{"formula": "Ba4SeS5", "sg": "Cm", "xc": "HSE", "remark": "doubtful: it includes the strain energy of another functional's geometry", "energy of mixing from Ba2Se3 and Ba2S3 in the Cmc21 structure [meV/atom]": 5.871}